Computed values

Calculations on LiF (space group R3m) with r2SCAN yield a max. k_t² of 18.2 %, a maximum longitudinal piezoelectric strain coefficient of 19.2 pC/N, a largest e<sub>33</sub> over all crystal orientations of 0.85 C m⁻², a maximum effective transverse piezoelectric coefficient e<sub>31</sub>,f of 0.81 C m⁻², a maximum piezoelectric voltage constant g<sub>33</sub> of 307.6 mV m/N and a (e<sub>31</sub>,f²/ε)_max of 13.6 GPa.

Calculations on ScOCl (scandium oxychloride) (space group Cmcm, #63) with r2SCAN yield a density of 2.62 g/cc, an energy relative to competing phases of 6 meV atom⁻¹ and a cohesive energy per atom of 5.99 eV/atom.

With r2SCAN, we obtain for Bi2InS4Cl (space group C2/m) a high-frequency dielectric constant of 9.08.

With r2SCAN, we obtain for Y<sub>2</sub>OsSi<sub>2</sub> (space group C2/m, #12) an E<sub>form</sub> of -0.86 eV/atom.

With HSE06, we obtain for ordered K<sub>0.5</sub>Na<sub>0.5</sub>TlTe<sub>2</sub> (space group I422, #97) a theoretical smallest direct band-gap energy E<sub>g</sub>,dir of 0.70 eV.

Calculations on chalcopyrite-type silver iron sulfide with r2SCAN+rVV10 yield a largest site-resolved magnetic moment of 3.37 Bohr magnetons, a saturation magnetisation μ_0M_s of 0.00 T and an energy advantage of parallel spin alignment over the best alternative arrangement of -497 meV per magnetic atom.

With r2SCAN, we obtain for Sr<sub>2</sub>FeRhO<sub>4</sub> (space group I4/mmm, #139) a theoretical energy gap of 0.00 eV.

With HSE06, we obtain for KCeNiAcO6 (space group F-43m) a theoretical smallest direct band-gap energy E<sub>g</sub>,dir of 2.83 eV.